{"compound": "tetragonal Fe2 Ga1 Mn1", "space_group": "#139", "system": "+2.25% biaxial strain in the (001) plane", "method": "WC", "total magnetic moment per atom [μ_B/atom]": 0.00}
{"compound": "Pd2Ge", "space_group": "P63/mmc", "method": "PBE", "DOS near E_F (about ±0.2 eV) [states/eV per atom]": 0.558}
{"compound": "monoclinic Cd3 Se4 Zn1", "space_group": "#6", "system": "at 4 GPa", "method": "PBEsol", "mean atomic volume [A^3/atom]": 25.0}
{"compound": "monoclinic As1 In6 P5", "space_group": "#6", "method": "GFN1-xTB (tight binding)", "remark": "without LO-TO splitting", "highest optical phonon frequency at Γ [1/cm]": 341}
{"compound": "hexagonal Mo1 Se4 Ta1", "space_group": "#187", "method": "PBE+D3(BJ)", "DOS near E_F (about ±0.2 eV) [states/eV per atom]": 0.440}
{"compound": "hexagonal C2 Ge1 Si1", "space_group": "#187", "method": "GFN1-xTB (tight binding)", "remark": "doubtful: it relaxed to a cell whose proportions differ from the given one's by over 8%", "calculated E_g (direct) [eV]": 2.130}
{"compound": "cubic Ba1 Co1 P1", "space_group": "#198", "method": "PBE", "formation energy from the elements [eV/atom]": -0.70}
{"compound": "tetragonal Cl2 Cs2 F4 Si1", "space_group": "#139", "system": "-0.5% biaxial strain in the (110) plane", "method": "LDA", "calculated energy gap [eV]": 5.12}
{"compound": "orthorhombic Ag1 Co1", "space_group": "#65", "method": "MACE-MPA-0 (machine-learned potential)", "mean atomic volume [A^3/atom]": 14.8}
{"compound": "alpha-aluminium fluoride", "space_group": "#167", "method": "PBEsol", "static ε_r": 4.9, "experiment": "static permittivity = 6"}
{"compound": "Dion–Jacobson rubidium lanthanum tantalate", "system": "+3% biaxial strain in the (110) plane", "method": "r2SCAN", "mean atomic volume [A^3/atom]": 16.1}
{"compound": "Al3PAsSb", "space_group": "P3m1", "system": "on the lattice of Ga3PAsSb", "method": "LDA", "remark": "without LO-TO splitting", "highest optical phonon frequency at Γ [1/cm]": 428}
{"compound": "Mn1 Sb2 Se2 Te2", "system": "two-dimensional (2D) nanosheet", "method": "vdW-DF2", "total magnetic moment per atom [μ_B/atom]": 0.71}
{"compound": "rhombohedral In1 O6 Sc1 Zn3", "space_group": "#160", "method": "r2SCAN", "mean atomic volume [A^3/atom]": 12.4}
{"compound": "hexagonal Cr1 Sb2 W1", "space_group": "#187", "method": "PBE", "remark": "not the ground state", "formation energy from the elements [eV/atom]": 0.51}
{"compound": "trigonal Ag1 Cu1 Sn1", "space_group": "#156", "method": "PBE", "remark": "doubtful", "mean Fermi velocity ⟨v_F⟩ [10⁵ m/s]": 9.669}